First-principles data

DFT (PBEsol) predicts that CsMgAuTe2 (Cmme) (remark: without LO-TO splitting) has a highest zone-center phonon frequency of 282 cm⁻¹.
SG4 predicts that Ca6Ge2O (Fm-3m) (remark: without LO-TO splitting) has a highest zone-center phonon frequency of 350 cm⁻¹.
DFT (PBEsol) gives Ti2HfSb (P4/mmm) (remark: without LO-TO splitting) a highest zone-center phonon frequency of 226 cm⁻¹.
HSE06 hybrid DFT predicts that CsScS2 (P63/mmc) (-4.5% uniaxial strain along [1-100], other dimensions held) (remark: without LO-TO splitting) has a highest zone-center phonon frequency of 390 cm⁻¹.
r2SCAN meta-GGA gives Zn2Al (Cmmm) (on the lattice of Ag2Al) (remark: without LO-TO splitting) a highest zone-center phonon frequency of 211 cm⁻¹.
PET-OMat-S (machine-learned potential) predicts that Hf2MnN (Cmcm) (remark: without LO-TO splitting) has a highest zone-center phonon frequency of 495 cm⁻¹.
PET-OMAD-S (machine-learned potential) predicts that GaAlNP (P2221) (remark: without LO-TO splitting) has a highest zone-center phonon frequency of 553 cm⁻¹.
MACE-MPA-0 (machine-learned potential) gives In4Al2N3P3 (C222) (remark: without LO-TO splitting) a highest zone-center phonon frequency of 544 cm⁻¹.